DFT results

1. B6AsP5 in P31m: an optimally tuned hybrid with spin-orbit coupling theoretical bandgap 1.87 eV
2. ordered Bi2Te0.5Se2.5 (01-14) surface in P-3m1: r2SCAN+rVV10 specific surface energy 0.38 J/m²
3. Fe4CoBi2 in I4/mcm: DFT-r2SCAN calculated density 9.61 g/cm^3, formation energy with respect to competing phases 348 meV atom⁻¹, crystal binding energy relative to isolated atoms 3.72 eV/atom, density of states at the Fermi level 0.72 per eV per atom
4. PbMo2O8 in I-4: r2SCAN+U G-modulus 17 GPa, Young's modulus 48 GPa
5. PbGaF7 (100) surface in P2_1, atoms: as cut: band alignment in G0W0 (on r2SCAN's bands) G0W0 ionization potential 11.56 eV, depth of the G0W0 quasiparticle conduction band edge below the vacuum level 6.77 eV
6. RbGaPo2 in C2/c: DFT-r2SCAN G-modulus 6 GPa, Young's modulus 17 GPa
7. La2YThN4 in R-3m: DFT-r2SCAN G-modulus 81 GPa, Young's modulus 206 GPa
8. CoPdPt in P-3m1: DFT-r2SCAN bulk modulus B0 210 GPa
9. Cd15ZnSe15S17 in R3: G0W0 with spin-orbit coupling theoretical bandgap 2.03 eV
10. LiTiV2N4 (201) surface in Cmmm: DFT-PBEsol specific surface energy 1.04 J/m²
11. YB2C2 (001) surface in Pbam, terminated at a different atomic plane: DFT-r2SCAN specific surface energy 2.06 J/m²
12. Ho3Cu3AlSi2 (20-21) surface in P-62m: DFT-r2SCAN specific surface energy 1.42 J/m²